We ran LAK + Boltzmann transport with a constant mean free path on β-molybdenum digermanide (space group I4/mmm, no. 139) (relaxed using the r2SCAN functional) (remark: not checked against measurements) and found that its transverse orbital magnetoresistance Δρ/ρ (averaged over three axes, with field times mean free path at 100 T nm) is 0.54 %, its transverse orbital magnetoresistance Δρ/ρ (averaged over three axes, with field times mean free path at 1000 T nm) is 34 %, its longitudinal orbital magnetoresistance Δρ/ρ (averaged over three axes, with field times mean free path at 100 T nm) is 0.010 % and its longitudinal orbital magnetoresistance Δρ/ρ (averaged over three axes, with field times mean free path at 1000 T nm) is 0.25 %.
We ran r²SCAN + Boltzmann transport with a constant mean free path on cubic lutetium dihydride (relaxed using the r2SCAN functional) (remark: not checked against measurements) and found that its transverse orbital magnetoresistance Δρ/ρ (averaged over three axes, with field times mean free path at 100 T nm) is 0.055 %, its transverse orbital magnetoresistance Δρ/ρ (averaged over three axes, with field times mean free path at 1000 T nm) is 4.8 %, its longitudinal orbital magnetoresistance Δρ/ρ (averaged over three axes, with field times mean free path at 100 T nm) is 0.057 % and its longitudinal orbital magnetoresistance Δρ/ρ (averaged over three axes, with field times mean free path at 1000 T nm) is 4.7 %.
We ran HSE06 + Boltzmann transport with a constant mean free path on YRu4Sn6 (space group I-42m) (r2SCAN structure) (remark: not checked against measurements) and found that its transverse orbital magnetoresistance Δρ/ρ (averaged over three axes, with field times mean free path at 100 T nm) is 0.96 %, its transverse orbital magnetoresistance Δρ/ρ (averaged over three axes, with field times mean free path at 1000 T nm) is 35 %, its longitudinal orbital magnetoresistance Δρ/ρ (averaged over three axes, with field times mean free path at 100 T nm) is 0.43 % and its longitudinal orbital magnetoresistance Δρ/ρ (averaged over three axes, with field times mean free path at 1000 T nm) is 17 %.
When IrGe4 (space group P3121, no. 152) (relaxed using the r2SCAN functional) is calculated with r²SCAN + Boltzmann transport with a constant mean free path (remark: not checked against measurements), the transverse orbital magnetoresistance Δρ/ρ (averaged over three axes, with field times mean free path at 100 T nm) is 2.5 %, the transverse orbital magnetoresistance Δρ/ρ (averaged over three axes, with field times mean free path at 1000 T nm) is 100 %, the longitudinal orbital magnetoresistance Δρ/ρ (averaged over three axes, with field times mean free path at 100 T nm) is 1.4 % and the longitudinal orbital magnetoresistance Δρ/ρ (averaged over three axes, with field times mean free path at 1000 T nm) is 40 %.
We ran LAK + Boltzmann transport with a constant mean free path on Ru2NbAl (space group Fm-3m) (r2SCAN structure) (remark: not checked against measurements; its Fermi surface is small, so slight doping could change this greatly; it has a gap, or nearly one, in some functional, so may be no metal) and found that its transverse orbital magnetoresistance Δρ/ρ (averaged over three axes, with field times mean free path at 100 T nm) is 6.6 %, its transverse orbital magnetoresistance Δρ/ρ (averaged over three axes, with field times mean free path at 1000 T nm) is 360 %, its longitudinal orbital magnetoresistance Δρ/ρ (averaged over three axes, with field times mean free path at 100 T nm) is 0.52 % and its longitudinal orbital magnetoresistance Δρ/ρ (averaged over three axes, with field times mean free path at 1000 T nm) is 1.8 %.
When cubic zirconium trialuminide (relaxed using the r2SCAN functional) is calculated with HSE06 + Boltzmann transport with a constant mean free path (remark: not checked against measurements), the transverse orbital magnetoresistance Δρ/ρ (averaged over three axes, with field times mean free path at 100 T nm) is 1.1 %, the transverse orbital magnetoresistance Δρ/ρ (averaged over three axes, with field times mean free path at 1000 T nm) is 32 %, the longitudinal orbital magnetoresistance Δρ/ρ (averaged over three axes, with field times mean free path at 100 T nm) is 0.58 % and the longitudinal orbital magnetoresistance Δρ/ρ (averaged over three axes, with field times mean free path at 1000 T nm) is 11 %.
When NiGa5 (space group I4/mcm) (r2SCAN structure) is calculated with HSE06 + Boltzmann transport with a constant mean free path (remark: not checked against measurements), the transverse orbital magnetoresistance Δρ/ρ (averaged over three axes, with field times mean free path at 100 T nm) is 4.0 %, the transverse orbital magnetoresistance Δρ/ρ (averaged over three axes, with field times mean free path at 1000 T nm) is 110 %, the longitudinal orbital magnetoresistance Δρ/ρ (averaged over three axes, with field times mean free path at 100 T nm) is 2.2 % and the longitudinal orbital magnetoresistance Δρ/ρ (averaged over three axes, with field times mean free path at 1000 T nm) is 33 %.
We ran r²SCAN with spin–orbit coupling + Boltzmann transport with a constant mean free path on LiSn (space group P2/m, no. 10) (r2SCAN-relaxed structure, b < a < c) (remark: not checked against measurements) and found that its transverse orbital magnetoresistance Δρ/ρ (averaged over three axes, with field times mean free path at 100 T nm) is 2.7 %, its transverse orbital magnetoresistance Δρ/ρ (averaged over three axes, with field times mean free path at 1000 T nm) is 53 %, its longitudinal orbital magnetoresistance Δρ/ρ (averaged over three axes, with field times mean free path at 100 T nm) is 1.3 % and its longitudinal orbital magnetoresistance Δρ/ρ (averaged over three axes, with field times mean free path at 1000 T nm) is 28 %.
When LaRhIn2 (space group Cmcm, no. 63) (DFT-r2SCAN optimised structure, a0 < c0 < b0) is calculated with LAK + Boltzmann transport with a constant mean free path (remark: not checked against measurements), the transverse orbital magnetoresistance Δρ/ρ (averaged over three axes, with field times mean free path at 100 T nm) is 1.8 %, the transverse orbital magnetoresistance Δρ/ρ (averaged over three axes, with field times mean free path at 1000 T nm) is 41 %, the longitudinal orbital magnetoresistance Δρ/ρ (averaged over three axes, with field times mean free path at 100 T nm) is 0.76 % and the longitudinal orbital magnetoresistance Δρ/ρ (averaged over three axes, with field times mean free path at 1000 T nm) is 18 %.
When Ti5Ge3 (space group P63/mcm, no. 193) (relaxed using the r2SCAN functional) is calculated with LAK + Boltzmann transport with a constant mean free path (remark: not checked against measurements), the transverse orbital magnetoresistance Δρ/ρ (averaged over three axes, with field times mean free path at 100 T nm) is 1.2 %, the transverse orbital magnetoresistance Δρ/ρ (averaged over three axes, with field times mean free path at 1000 T nm) is 33 %, the longitudinal orbital magnetoresistance Δρ/ρ (averaged over three axes, with field times mean free path at 100 T nm) is 0.37 % and the longitudinal orbital magnetoresistance Δρ/ρ (averaged over three axes, with field times mean free path at 1000 T nm) is 9.4 %.
We ran HSE06 + Boltzmann transport with a constant mean free path on Zr3Cu4Si2 (space group P-62m) (r2SCAN structure) (remark: not checked against measurements) and found that its transverse orbital magnetoresistance Δρ/ρ (averaged over three axes, with field times mean free path at 100 T nm) is 2.5 %, its transverse orbital magnetoresistance Δρ/ρ (averaged over three axes, with field times mean free path at 1000 T nm) is 78 %, its longitudinal orbital magnetoresistance Δρ/ρ (averaged over three axes, with field times mean free path at 100 T nm) is 0.89 % and its longitudinal orbital magnetoresistance Δρ/ρ (averaged over three axes, with field times mean free path at 1000 T nm) is 13 %.
We ran PBEsol + Boltzmann transport with a constant mean free path on Li5Sn2 (space group R-3m, no. 166) (relaxed using the r2SCAN functional) (remark: not checked against measurements) and found that its transverse orbital magnetoresistance Δρ/ρ (averaged over three axes, with field times mean free path at 100 T nm) is 0.74 %, its transverse orbital magnetoresistance Δρ/ρ (averaged over three axes, with field times mean free path at 1000 T nm) is 22 %, its longitudinal orbital magnetoresistance Δρ/ρ (averaged over three axes, with field times mean free path at 100 T nm) is 0.43 % and its longitudinal orbital magnetoresistance Δρ/ρ (averaged over three axes, with field times mean free path at 1000 T nm) is 15 %.